Calculated properties

crystal  symmetry  case  method  remark  result
C8H20Br2CoO6  P-1  -  r2SCAN+rVV10  -  vibrational free energy (50 K) 221 meV/atom; vibrational free energy (100 K) 220 meV/atom; vibrational free energy (200 K) 213 meV/atom; vibrational free energy (298 K) 203 meV/atom; vibrational free energy (600 K) 154 meV/atom; vibrational free energy (1000 K) 54 meV/atom
ammonium beryllium phosphate  Pna21  -  DFT-r2SCAN  without LO-TO splitting  highest zone-center phonon frequency 3416 cm⁻¹
Ba2PtO3  Immm  n-type carriers  HSE06+SOC  -  highest power factor over relaxation time (300 K) 32 ×10¹⁰ W/(m K² s); highest power factor over relaxation time (600 K) 75 ×10¹⁰ W/(m K² s); highest power factor over relaxation time (900 K) 110 ×10¹⁰ W/(m K² s)
GdCoGa2  Cmmm  -  DFT-r2SCAN  without LO-TO splitting  highest zone-center phonon frequency 278 cm⁻¹